*CH2N → *HCN + *H over Ni(111) | optB88-vdW//rev-vdW-DF2 (remark: not checked against measurements) | reaction energy (each species adsorbed separately): -0.01 eV
HfSiO4 in the amorphous state, reaction Hf-O + H2 → Hf-H + H-O of one molecule with one Hf-O bond, attack at the Hf of one HfO6 unit, on a typical 2.24 Å bond whose leaving O is linked to 1 Si and 2 Hf at 104° and 127° to it | rev-vdW-DF2 on r2SCAN+rVV10 geometries (remark: the same calculation in r2SCAN+rVV10 missed its lab check on reaction energies; a learned potential made the glass; other bonds change too; the search is unsure in glasses with a metal; the attacked bond doesn't fully break) | reaction energy (from the free gas and the empty glass, negative if favourable): 1.47 eV
reaction of adsorbed N2H4 with adsorbed O to give adsorbed NH2NH and adsorbed OH on Mo(110) pre-covered with 10.7 O atoms per nm², in-plane cell area 1.12 nm² | RPBE//rev-vdW-DF2 (remark: not checked against measurements; the layer has a lower arrangement that the search missed) | reaction energy (each species adsorbed separately): -0.10 eV
a-Al2O3 with an OH site density of 7.2 sites/nm², reaction [C6H6N]* + Mo(C6H6)2 → [C6H6N]Mo(C6H6)* + C6H6 at a full inhibitor layer of aniline (bound by aniline + OH* → C6H6N* + H2O; 4.5 per nm²), less one molecule per cell,, A = 1.11 nm² per cell | optB88-vdW//r2SCAN+rVV10 (remark: not checked against measurements; a structure isn't fully relaxed; one patch of a glass that a learned potential made; the slab has a lower form) | reaction energy (from the separated reactants to the separated products): 0.98 eV
reaction AlH(EtCp)* → AlH* + (EtCp)* on Al/Ni-terminated NiAl(110) | r2SCAN+rVV10//rev-vdW-DF2 (remark: this method puts whole depositions too far uphill) | reaction energy (each species adsorbed separately): 0.30 eV
bare Si(001)-2×1 surface, reaction Te (adatom) + Si (top layer) → Te (top layer) + Si (adatom) (an adatom's exchange into the top layer), A = 2.36 nm² per surface cell | RPBE//r2SCAN+rVV10 (remark: not checked against measurements) | reaction energy: 0.77 eV
C2* decomposition to 2 C* over copper (111) | rev-vdW-DF2 (remark: not checked against measurements) | reaction energy (each species adsorbed separately): 3.13 eV
reaction Ru(Me-amd)* + H* → Ru* + HMe-amd* on Ru(0001), HMe-amd: N,N'-dimethylacetamidine, Me-amd: N,N'-dimethylacetamidinate | r2SCAN+rVV10//rev-vdW-DF2 (remark: this method puts whole depositions too far uphill) | reaction energy (each species adsorbed separately): 0.19 eV
breakdown of CH3CH(CH3)NCCHNC(CH3)CH3 already adsorbed on Co/Si-terminated CoSi(100) into CH3CH(CH3)NCCHN* and CH3CCH3* | r2SCAN+rVV10//rev-vdW-DF2 (remark: not checked against measurements; the slab's lower magnetic state isn't used) | reaction energy (each species adsorbed separately): -0.01 eV
the reaction SiHBr2* → SiHBr* + Br* on Si-terminated TiSi(210) (axes b < c < a) | rev-vdW-DF2 (remark: not checked against measurements) | reaction energy (each species adsorbed separately): -0.11 eV
surface reaction SiBr3I(a) → SiBr3(a) + I(a) on the Si termination of hexagonal MoSi2(10-11) | rev-vdW-DF2 (remark: not checked against measurements; the surface itself rearranges) | reaction energy (each species adsorbed separately): -1.22 eV
GeS2 in the amorphous state, reaction Ge-S + H2O → Ge-OH + H-S of one molecule with one Ge-S bond, site selected as typical, Ge–S distance 2.26 Å, first shell of 4 S for the attacked Ge and 2 Ge for the leaving S, Ge–S–Ge = 82° | r2SCAN on r2SCAN+rVV10 geometries (remark: the same calculation in r2SCAN+rVV10 missed its lab check on reaction energies; a learned potential made the glass) | reaction energy (from the free gas and the empty glass, negative if favourable): 0.27 eV
reaction Ir(cod)(Cp)* → Ir(cyclo[CCH2CH2CHCHCH2CH2CH])(Cp)* + H* on Ir(111), cod: 1,5-cyclooctadiene | RPBE//rev-vdW-DF2 (remark: this method puts whole depositions too far uphill) | reaction energy (each species adsorbed separately): -1.42 eV
amorphous SiO2 with 4.1 OH per nm², reaction [C6H4N3]* + HfCp(NMe2)3 → NMe2* + [C6H4N3]Hf(C5H5)(NMe2)2 (HfCp(NMe2)3 = (cyclopentadienyl)tris(dimethylamido)hafnium) at a full inhibitor layer of benzotriazole (bound by benzotriazole + OH* → C6H4N3* + H2O; 2.1 per nm²), 1.45 nm² cell | ωB97M-V//r2SCAN+rVV10 (remark: not checked against measurements; one patch of a glass that a learned potential made; the slab has a lower form) | reaction energy (from the separated reactants to the adsorbed products): -1.66 eV
amorphous Si2N2O surface terminated with 1.7 NH2, 3.4 OH and 3.4 NH groups per nm², reaction Mo(CO)6 → Mo(CO)5* + CO, A = 1.18 nm² per cell | rev-vdW-DF2//r2SCAN+rVV10 (remark: not checked against measurements; its edge-sharing tetrahedra may be unusually reactive; one patch of a glass that a learned potential made; the slab has a lower form) | reaction energy (from the separated reactants to the adsorbed products): 0.31 eV | reaction energy (from the separated reactants to the separated products): 0.44 eV | desorption energy of the gaseous product: 0.13 eV
H transfer from adsorbed SiH2N(C(CH3)(NCH(CH3)2))(CH(CH3)2) to the Co/Si-terminated CoSi2(110) surface (forming SiHN(C(CH3)(NCH(CH3)2))(CH(CH3)2)* and H*) | optB88-vdW//rev-vdW-DF2 (remark: not checked against measurements) | reaction energy (each species adsorbed separately): 0.05 eV